Simulation summary

Formula, Space group, Theory, Formation energy from the elements [eV atom⁻¹]
ordered Mg0.5Cd0.5S, P3m1, LDA, -1.13
Al2C2CrNb3, P3m1, r2SCAN, -0.45